First-principles data

Calculations on Sn3Ir2La4Ge2 (C2/m) with r²SCAN yield an elastic stiffness constant C46 of 10.2 GPa.
Calculations on Fe(PO4)F (C2/c) with HSE06 yield a magnitude of the largest Fe magnetic moment within atomic spheres of 3.94 Bohr magnetons and a magnitude of the largest O magnetic moment within atomic spheres of 0.23 Bohr magnetons.
With r²SCAN, we obtain for Ga2La5Ge5 (C2/m) an absorption cross section per unit volume of a small sphere in water from 400 to 700 nm of 15 μm²/μm³ and an absorption cross section per unit volume of a small sphere in water from 700 to 1350 nm of 5.0 μm²/μm³.
Calculations on Am2UN4 (Pbam) with r²SCAN yield a U 6d projected DOS at the Fermi level (states/eV per U atom) of 0.072, a U 5f projected DOS at the Fermi level (states/eV per U atom) of 0.54, an Am 6d projected DOS at the Fermi level (states/eV per Am atom) of 0.15, an Am 5f projected DOS at the Fermi level (states/eV per Am atom) of 2.42 and a N 2p projected DOS at the Fermi level (states/eV per N atom) of 0.21.
Calculations on RuO2 (Pa-3) with r²SCAN yield a calculated band gap of 0.0 eV. Measurements on RuO2 (rutile, P42/mnm) find a band gap of 0 eV (metallic, no gap).
With r²SCAN, we obtain for GaPd3Mg3 (R-3m) a real part of the dielectric function at 633 nm of -14 and an absorptive part ε2 of the complex permittivity for 633 nm light of 7.5.
With r²SCAN, we obtain for Ni3Cu4Ge2 (P-62m) a formation energy of 0.0 eV atom⁻¹.
Calculations on Rh2NiLaB (P4/mmm) with r²SCAN yield a lightness (L*) of 79, a CIELAB a* of 0.00, a CIE 1976 b* coordinate of 7 and a C*ab of 7.
Calculations on Sn2Ni9S2 (I-4m2) with r²SCAN yield a modulus of rigidity (G) of 64.7 GPa, a Young's modulus (Y) of 172 GPa, a negative ratio of transverse to axial strain of 0.33, a ρ_calc of 8.21 g cm⁻³, a bulk modulus under hydrostatic loading of 164 GPa and a universal elastic anisotropy (AU) of 0.07. When Sn2Ni9S2 (tetragonal, I4/mmm) is measured, the density is 7.992 g/cm³ (173 K, X-ray density).
Calculations on SnPt2 (Pnma) with r²SCAN yield a plasma frequency of 4.68 eV, a Fermi velocity vF (rms) of 7.49 ×10⁵ m/s, a bulk resistivity × electron mean free path of 17.8 ×10⁻¹⁶ Ω m², a minimum plasma energy ħω_p of 4.29 eV, a largest intraband plasma frequency of 5.21 eV and a resistivity scaling figure of merit ρλ for the best axis of 15.1 ×10⁻¹⁶ Ω m².
Calculations on ordered BaMg2.5Zn2.5 (Pmmm) with r²SCAN yield a reflectivity at 450 nm of 64 %, a reflectivity at 550 nm of 64 %, a reflectivity at 633 nm of 67 % and a reflectivity at 650 nm of 68 %.
Calculations on C15H9NO4S (P-1) with r2SCAN + spin-orbit coupling yield a spin-orbit-induced spin splitting in the valence band of 0.00 meV, a valence-band spin-splitting strength αv of 0.00 eV Å, a spin-orbit-induced spin splitting in the conduction band of 0.00 meV and a coefficient α of the linear-in-k spin splitting in the conduction band of 0.00 eV Å.
Calculations on La3Rh7Pd2 (R-3m) with r²SCAN yield a real part of the dielectric function at 633 nm of -7.3 and an absorptive part ε2 of the complex permittivity for 633 nm light of 26.
Calculations on Ti2CrNa2Te6 (P-1) with r2SCAN+rVV10 yield a calculated band gap of 0.0 eV.
Calculations on CuPdCa2Sb2 (P-6m2) with r²SCAN yield a bulk modulus B0 of 59 GPa.
With r²SCAN, we obtain for Zn2Au2Rh (Cmmm) an avg. Bader vol. (Rh) of 16.3 Å^3, an avg. Bader vol. (Au) of 20.1 Å^3 and an avg. Bader vol. (Zn) of 10.6 Å^3.
With r²SCAN, we obtain for ZnCoNb (P-62m) an avg. Bader vol. (Nb) of 14.3 Å^3, an avg. Bader vol. (Co) of 14.2 Å^3 and an avg. Bader vol. (Zn) of 13.2 Å^3.
Calculations on MgSb2Se4 (C2/m) with r2SCAN+rVV10 yield a Vzz(Mg) of -0.101 ×10²¹ V/m², an asymmetry parameter η of the Mg EFG tensor of 0.72, a modulus of the magnesium nuclear quadrupole coupling e²Qq/h of 0.485 MHz, a highest Mg NQR frequency of 0.135 MHz, a Vzz(Sb) of -15.2 ×10²¹ V/m² and an asymmetry parameter η of the Sb EFG tensor of 0.04.
Calculations on Zn3Cu6Ge (P2_1/m) with r²SCAN yield an avg. Bader vol. (Cu) of 12.2 Å^3, an avg. Bader vol. (Zn) of 12.2 Å^3 and an avg. Bader vol. (Ge) of 15.0 Å^3.
With r2SCAN+U, we obtain for Na2BiCrF8 (Cmmm) a Cr–F nearest-neighbor distance of 1.88 Å, a Bi–F nearest-neighbor distance of 2.20 Å and a Na–F nearest-neighbor distance of 2.27 Å.
Calculations on Al5Zn4Ag (C2/m) with r²SCAN yield an average Bader charge of Ag of -0.94 e, an average Bader charge of Zn of -0.39 e and an average Bader charge of Al of 0.50 e.
Calculations on PbCuCe (P6_3/mmc) with r²SCAN yield a ρ_calc of 9.02 g cm⁻³.
Calculations on La4ScAg (P4/mmm) with r²SCAN yield a net magnetization of 0.1 μB/atom.
With r²SCAN, we obtain for FeTiB3 (Cmcm) a formation energy of -0.7 eV atom⁻¹.